First-principles data

crystal & space group & system & method & remark & result \\
\hline
Ni on Hf's site in free-standing monolayer 1T-HfS2 & - & - & r²SCAN+rVV10 & such values missed their lab check & (0/-1) thermodynamic transition level above the valence band edge 0.78 eV; (0/-1) thermodynamic transition level below the conduction band edge 0.84 eV; defect level ε(0/-1) with respect to the vacuum level -5.93 eV; (-1/-2) thermodynamic transition level above the valence band edge 1.25 eV; (-1/-2) thermodynamic transition level below the conduction band edge 0.38 eV; defect level ε(-1/-2) with respect to the vacuum level -5.46 eV \\
bare Ru(0001) & - & reaction Ru(dmpd)2 → C14H21Ru* + H* (by C-H scission; Ru(dmpd)2 = bis(2,4-dimethylpentadienyl)ruthenium) at a full inhibitor layer of bis(dimethylamino)dimethylsilane (bound by SiMe2(NMe2)2 → SiC6H17N2* + ½ H2; 1.9 per nm²), less one molecule per cell,, 1.57 nm² cell & r²SCAN+rVV10 & a spectator ligand has slipped on or left its metal; an unconfirmed saddle; the inhibitors move aside, over an unknown barrier & reacting C···H separation at the transition state 1.45 Å; reacting H···Ru separation at the transition state 1.82 Å; reacting C···Ru separation at the transition state 2.13 Å \\
Si$_{42}$C$_{10}$O$_{64}$ model of amorphous silicon oxycarbide containing 9 at.% carbon and no hydrogen & - & reaction Si-O + NH3 → Si-NH2 + H-O of one molecule with one Si-O bond, single 1.67 Å bond picked for low TS energy, attacked Si 4-fold coordinated by O, leaving O 2-fold coordinated by Si, bond angle at that O 158° & r²SCAN on r²SCAN+rVV10 geometries & not checked against measurements; the glass is a bond-switching model; other bonds change too & ΔE(free molecule + empty glass → pre-reaction complex) -0.96 eV \\
clean W(110) & - & reaction SiMe3Cl → C3H8ClSi* + H* (by C-H scission; SiMe3Cl = chlorotrimethylsilane), supercell area of 1.13 nm² & RPBE//r²SCAN+rVV10 & not checked against measurements & ΔE, separated reactants → adsorbed products -0.07 eV \\
the reaction Co(CO)4* → Co(CO)3* + CO* on Al/Co-terminated CoAl(110) & - & - & harmonic transition-state theory on RPBE//rev-vdW-DF2 & it probably has a faster way to split; no saddle, as the path falls straight to the products & log10(k$_{1}$/s⁻¹), forward step, T = 200 °C 11.4; log10(k$_{1}$/s⁻¹), forward step, T = 300 °C 11.6; log10(k$_{1}$/s⁻¹), forward step, T = 400 °C 11.8; 300 °C reverse rate constant per site at unit coverages, log10(k/s⁻¹) 3.6; log10 of the probability of reaction per surface impingement from the gas at 300 °C 0.0 \\
freestanding monolayer 2H-MoS$_{2}$ under 2% biaxial tension with one S vacancy & - & - & dielectric-dependent range-separated hybrid r²SCAN & a charge is only barely stable; such values missed their lab check & (+1/0) thermodynamic transition level above the valence band edge 0.05 eV; (+1/0) thermodynamic transition level below the conduction band edge 2.19 eV; defect level ε(+1/0) with respect to the vacuum level -6.46 eV \\
ion-pair production in the gas phase (e + RuFCl$_{2}$ → RuFCl⁺ + Cl⁻ + e) & - & - & CCSD(T)//ωB97X-D3(BJ) & not checked against measurements & thermochemical threshold at 0 K 8.96 eV \\
amorphous-phase In$_{2}$O$_{3}$ & - & O atom (neighbours In at 2.02 Å (which has 5 O), In at 2.03 Å (6 O), In at 2.06 Å (5 O)), non-defective cell, melt-quench realization 2, spectrum broadened by 1 eV, photon energies calibrated using the experimental ZnO peak & LAK with a full core hole on r²SCAN geometries & not checked against measurements; a learned potential made the glass & maximum cross-section σ$_{max}$ of the 1st of 3 O K-edge absorption peaks 0.88 Mb; O K-edge XANES peak height (absolute cross section, 2nd of 3 peaks) 0.73 Mb; O K-edge absorption cross section at the 3rd of 3 peaks 0.41 Mb \\
RuH(PF$_{3}$)$_{4}$(ads) → Ru(PF$_{3}$)$_{4}$(ads) + H(ads) on Al-terminated RuAl(100) & - & - & RPBE//rev-vdW-DF2 & this method puts whole depositions too far uphill & reaction energy E$_{rxn}$, non-interacting separate adsorbates -0.29 eV \\
ZrCuGa & P6$_{3}$/mmc, No. 194 & - & r²SCAN with spin–orbit coupling & not checked against measurements; the lattice has imaginary phonons at 295 K in one or more functionals & spin-summed Fermi surface area 28.1 Å⁻²; Fermi velocity averaged over the Fermi surface 4.46 ×10⁵ m/s; N(E$_{F}$) 0.769 states/(eV atom) \\
clean Pt(111) & - & one impact of a neutral 6.8 eV Xe atom, impact at 45° to the surface normal on a slab at 0 K, incoming line at perpendicular distances of 0.70 and 1.57 Å from two uppermost Pt atoms, depth positive below the highest host atom and negative above & r²SCAN molecular dynamics & one trajectory, not a mean & instantaneous penetration depth of the projectile at 129.4 fs -1.77 Å; instantaneous penetration depth of the projectile at 141.4 fs -1.79 Å; instantaneous penetration depth of the projectile at 201 fs -2.60 Å; instantaneous penetration depth of the projectile at 230.1 fs -3.07 Å; instantaneous penetration depth of the projectile at 259.1 fs -3.54 Å; instantaneous penetration depth of the projectile at 317.6 fs -4.46 Å \\
Si(111) with one H bonded to every outermost Si atom & - & etch step (*Si)GeH2Cl → *SiCl + GeH2(g) (GeH2 leaving), cell area 1.15 nm² & r²SCAN+rVV10 & this method missed its lab check on desorption & E$_{rxn}$ to the isolated products 2.01 eV \\
low-density a-InGaZnO$_{4}$ model with ρ = 5.53 g·cm⁻³ & - & O atom (bonded to 1 In, 1 Ga and 1 Zn; 2.78 Å from the defect) at an O vacancy holding two H (charge 0; as two H on metals; the missing O was bonded to 1 In and 2 Ga; nearest metals Ga at 1.6 Å, In at 2.2 Å, Ga at 2.5 Å, Zn at 2.9 Å and Ga at 3.6 Å) & DFT (r2SCAN) & not checked against measurements; a learned potential made the glass; with the core hole its sign may differ & O 1s BE shift (initial state only) vs. mean O BE of the defect-free film -0.44 eV; O 1s binding energy shift in the initial-state approximation, relative to the same atom without the defect -0.31 eV \\
gaseous tetraisopropoxohafnium (Hf(OiPr)4) & - & C atom (bonded to H, O and 2 C; one of 4 alike), free molecule & HSE06 ΔSCF on r²SCAN+rVV10 geometries & its lab check passed, but lacked some of these elements & C 1s BE (vs. E$_{vac}$, one-point calibration to experiment) 291.84 eV; ΔBE(C 1s) vs. gas-phase CH$_{4}$ (reference C bonded to 4 H) 1.00 eV \\
EtI adsorbed on amorphous SiO2 with 2.1 OSiMe3 and 2.1 OH per nm² & - & adsorbed without dissociation, 0.69/nm² & r²SCAN+rVV10 & not checked against measurements; distant slab atoms move, so it may depend on the cell's size; one small patch, and a learned potential made the glass; the surface is metastable, as it has a lower form & electronic adsorption energy ΔE$_{ads}$, exothermic negative -0.48 eV \\
aqueous cleavage of the Si-N bond of Si(SiH3)(NH2)2-NHSiH3 (a cluster model of silicon-rich nitride) by F⁻ & - & 3 added explicit waters, c(etchant) = 1 mol/L, along the associative path & ωB97M-V/C-PCM//B3LYP-D4 & this method missed its lab check; the vibrations don't confirm a saddle & Gibbs free energy of TS3 (Si-N bond cleavage) relative to the separated reactants at 25 °C 83.8 kJ mol⁻¹ \\